Calculated properties

When tetragonal Li2PdI6 (I4/mmm, tetragonal) is calculated with MACE-MPA-0 (machine-learned potential) (remark: doubtful: it relaxed to a cell whose proportions differ from the given one's by over 8%; without LO-TO splitting), the highest phonon wavenumber at q = 0 (without LO–TO splitting) is 190 cm-1.